Simulation summary

crystal & space group & system & method & density of states N(E) averaged over approximately EF ± 0.2 eV [states/eV per atom] & E_strain [meV/atom] & average in-plane stress (tensile positive) [GPa] \\
\hline
TaCaBa2O6 & C2/m, #12 & -0.5% (001) biaxial strain & GGA-PBEsol & 0.964 & 0.437 & -0.817 \\